Relaxed structures from a DFT study of NH3 adsorbed on Ru(0001) precovered with 6.9 CH3 per nm²

They can include metastable forms and reference structures, such as a clean host or a free molecule. Learned potentials proposed many of the starting structures, and made any amorphous part.

A slab (C7H24NRu64), relaxed in rev-vdW-DF2 with the first 32 atoms held:
96
Lattice="10.8425 0 0 -5.4212 9.3898 0 0 0 22.5" pbc="T T F"
Ru 0 1.565 6
Ru 2.711 1.565 6
Ru 5.421 1.565 6
Ru 8.132 1.565 6
Ru -1.355 3.912 6
Ru 1.355 3.912 6
Ru 4.066 3.912 6
Ru 6.777 3.912 6
Ru -2.711 6.26 6
Ru 0 6.26 6
Ru 2.711 6.26 6
Ru 5.421 6.26 6
Ru -4.066 8.607 6
Ru -1.355 8.607 6
Ru 1.355 8.607 6
Ru 4.066 8.607 6
Ru 1.355 0.783 8.138
Ru 4.066 0.783 8.138
Ru 6.777 0.783 8.138
Ru 9.487 0.783 8.138
Ru 0 3.13 8.138
Ru 2.711 3.13 8.138
Ru 5.421 3.13 8.138
Ru 8.132 3.13 8.138
Ru -1.355 5.477 8.138
Ru 1.355 5.477 8.138
Ru 4.066 5.477 8.138
Ru 6.777 5.477 8.138
Ru -2.711 7.825 8.138
Ru 0 7.825 8.138
Ru 2.711 7.825 8.138
Ru 5.421 7.825 8.138
Ru 0.005 1.568 10.26
Ru 2.714 1.567 10.26
Ru 5.425 1.572 10.254
Ru 8.139 1.567 10.26
Ru -1.337 3.902 10.278
Ru 1.35 3.903 10.278
Ru 4.088 3.899 10.27
Ru 6.768 3.901 10.269
Ru -2.704 6.259 10.257
Ru 0.004 6.266 10.256
Ru 2.713 6.26 10.257
Ru 5.425 6.268 10.258
Ru -4.078 8.601 10.27
Ru -1.331 8.595 10.269
Ru 1.345 8.597 10.268
Ru 4.092 8.599 10.271
Ru 1.391 0.769 12.328
Ru 4.04 0.766 12.313
Ru 6.807 0.771 12.316
Ru 9.457 0.765 12.324
Ru 2.723 3.176 12.324
Ru 8.133 3.175 12.323
Ru -1.383 5.466 12.315
Ru 1.389 5.469 12.318
Ru 4.04 5.465 12.311
Ru 6.807 5.468 12.315
Ru -2.705 7.872 12.317
Ru 2.717 7.872 12.319
Ru 0.002 3.106 12.378
Ru 5.424 3.085 12.39
Ru 0.002 7.781 12.394
Ru 5.424 7.784 12.397
C 2.714 0.03 14.036
C 8.126 0.03 14.036
C -2.715 4.739 14.048
C 2.713 4.742 14.048
H 1.801 0.532 14.457
H 3.599 0.541 14.486
H 7.239 0.542 14.483
H 9.036 0.531 14.461
C 5.42 2.967 14.545
H 2.741 3.708 14.479
H 8.106 3.704 14.478
H 7.219 5.244 14.464
H -1.839 5.269 14.496
H 1.833 5.267 14.497
H 3.618 5.252 14.462
C -0.002 7.674 14.549
H -2.719 8.385 14.462
H 2.713 8.385 14.462
N 0.001 3.067 14.597
C 5.42 7.661 14.551
H 4.535 2.443 14.936
H 6.309 2.447 14.934
H -0.808 2.546 14.946
H 0.846 2.604 14.946
H 4.532 7.143 14.943
H 6.309 7.14 14.939
H -0.891 7.157 14.942
H 0.89 7.16 14.94
H -0.032 4.012 14.993
H 5.418 3.99 14.956
H -0.003 8.698 14.956
H 5.423 8.683 14.963

A slab (C7H24NRu64), relaxed in rev-vdW-DF2 with the first 32 atoms held:
96
Lattice="10.8425 0 0 -5.4212 9.3898 0 0 0 22.5" pbc="T T F"
Ru 0 1.565 6
Ru 2.711 1.565 6
Ru 5.421 1.565 6
Ru 8.132 1.565 6
Ru -1.355 3.912 6
Ru 1.355 3.912 6
Ru 4.066 3.912 6
Ru 6.777 3.912 6
Ru -2.711 6.26 6
Ru 0 6.26 6
Ru 2.711 6.26 6
Ru 5.421 6.26 6
Ru -4.066 8.607 6
Ru -1.355 8.607 6
Ru 1.355 8.607 6
Ru 4.066 8.607 6
Ru 1.355 0.783 8.138
Ru 4.066 0.783 8.138
Ru 6.777 0.783 8.138
Ru 9.487 0.783 8.138
Ru 0 3.13 8.138
Ru 2.711 3.13 8.138
Ru 5.421 3.13 8.138
Ru 8.132 3.13 8.138
Ru -1.355 5.477 8.138
Ru 1.355 5.477 8.138
Ru 4.066 5.477 8.138
Ru 6.777 5.477 8.138
Ru -2.711 7.825 8.138
Ru 0 7.825 8.138
Ru 2.711 7.825 8.138
Ru 5.421 7.825 8.138
Ru 0.004 1.568 10.26
Ru 2.714 1.567 10.26
Ru 5.425 1.572 10.254
Ru 8.138 1.567 10.26
Ru -1.337 3.902 10.278
Ru 1.35 3.903 10.278
Ru 4.088 3.899 10.27
Ru 6.768 3.901 10.269
Ru -2.704 6.259 10.257
Ru 0.004 6.266 10.256
Ru 2.713 6.26 10.257
Ru 5.425 6.268 10.258
Ru -4.078 8.601 10.27
Ru -1.331 8.595 10.269
Ru 1.345 8.596 10.268
Ru 4.092 8.599 10.271
Ru 1.39 0.769 12.328
Ru 4.04 0.766 12.313
Ru 6.807 0.771 12.317
Ru 9.456 0.765 12.324
Ru 2.722 3.175 12.324
Ru 8.133 3.175 12.323
Ru -1.384 5.466 12.315
Ru 1.389 5.469 12.318
Ru 4.04 5.465 12.311
Ru 6.807 5.468 12.315
Ru -2.705 7.872 12.317
Ru 2.717 7.872 12.319
Ru 0.002 3.106 12.378
Ru 5.423 3.085 12.39
Ru 0.002 7.781 12.394
Ru 5.423 7.783 12.397
C 2.713 0.029 14.036
C 8.125 0.03 14.036
C -2.716 4.74 14.047
C 2.712 4.74 14.048
H 1.799 0.531 14.456
H 3.597 0.542 14.486
H 7.238 0.542 14.483
H 9.035 0.531 14.462
C 5.418 2.968 14.545
H 2.736 3.707 14.479
H 8.102 3.705 14.477
H 3.618 5.249 14.463
H 7.219 5.246 14.463
H -1.838 5.268 14.497
H 1.833 5.268 14.496
C -0.004 7.672 14.549
H -2.72 8.385 14.462
H 2.712 8.385 14.463
N 0 3.067 14.597
C 5.418 7.657 14.55
H 4.531 2.444 14.935
H 6.306 2.447 14.934
H -0.825 2.571 14.947
H 0.83 2.579 14.946
H 4.529 7.138 14.942
H 6.307 7.138 14.94
H -0.893 7.156 14.942
H 0.887 7.156 14.94
H -0.004 4.012 14.993
H 5.417 3.991 14.955
H -0.003 8.696 14.956
H 5.418 8.679 14.964

A slab (C7H24NRu64), relaxed in rev-vdW-DF2 with the first 32 atoms held:
96
Lattice="10.8425 0 0 -5.4212 9.3898 0 0 0 22.5" pbc="T T F"
Ru 0 1.565 6
Ru 2.711 1.565 6
Ru 5.421 1.565 6
Ru 8.132 1.565 6
Ru -1.355 3.912 6
Ru 1.355 3.912 6
Ru 4.066 3.912 6
Ru 6.777 3.912 6
Ru -2.711 6.26 6
Ru 0 6.26 6
Ru 2.711 6.26 6
Ru 5.421 6.26 6
Ru -4.066 8.607 6
Ru -1.355 8.607 6
Ru 1.355 8.607 6
Ru 4.066 8.607 6
Ru 1.355 0.783 8.138
Ru 4.066 0.783 8.138
Ru 6.777 0.783 8.138
Ru 9.487 0.783 8.138
Ru 0 3.13 8.138
Ru 2.711 3.13 8.138
Ru 5.421 3.13 8.138
Ru 8.132 3.13 8.138
Ru -1.355 5.477 8.138
Ru 1.355 5.477 8.138
Ru 4.066 5.477 8.138
Ru 6.777 5.477 8.138
Ru -2.711 7.825 8.138
Ru 0 7.825 8.138
Ru 2.711 7.825 8.138
Ru 5.421 7.825 8.138
Ru 4.073 8.612 10.249
Ru -0.005 1.567 10.269
Ru 2.721 1.562 10.258
Ru 5.426 1.58 10.271
Ru 8.14 1.568 10.252
Ru -1.347 3.906 10.255
Ru 1.362 3.925 10.271
Ru 4.083 3.913 10.28
Ru 6.768 3.899 10.271
Ru 0.015 6.243 10.25
Ru 2.708 6.249 10.279
Ru -2.703 6.269 10.267
Ru 5.425 6.26 10.272
Ru -4.052 8.596 10.263
Ru -1.365 8.599 10.264
Ru 1.365 8.596 10.255
Ru 1.362 0.818 12.31
Ru 4.111 0.752 12.327
Ru 6.751 0.751 12.307
Ru 9.475 0.76 12.337
Ru 0.039 3.104 12.336
Ru 2.689 3.105 12.32
Ru 8.15 3.16 12.328
Ru -1.377 5.454 12.31
Ru 6.819 5.456 12.319
Ru 0 7.849 12.296
Ru 2.752 7.845 12.322
Ru 5.396 7.868 12.325
Ru 5.426 3.112 12.406
Ru 1.319 5.511 12.391
Ru 4.07 5.483 12.368
Ru -2.744 7.841 12.381
C -2.653 4.674 14.028
C 0.027 9.275 14.034
C 1.339 2.306 14.051
C 4.06 8.706 14.083
H 7.281 5.202 14.422
H -0.02 8.235 14.445
H 6.371 0.346 14.463
H 4.582 0.429 14.485
H 9.467 0.377 14.463
H 1.324 1.286 14.506
H 0.452 2.849 14.475
H 2.245 2.819 14.468
H 8.168 3.643 14.468
H -1.786 5.195 14.492
C 1.097 5.672 14.541
C -2.901 7.905 14.529
H 3.155 8.232 14.533
H 4.962 8.239 14.543
C 5.509 2.982 14.561
N 4.099 5.596 14.55
H 6.248 2.242 14.895
H 4.013 4.659 14.948
H 0.056 5.621 14.891
H 4.983 5.991 14.882
H 3.328 6.164 14.907
H 1.493 6.629 14.929
H -3.817 7.418 14.903
H -2.887 8.932 14.923
H 4.534 2.682 14.987
H 5.819 3.931 15.017
H 1.635 4.843 15.027
H -2.04 7.366 14.958
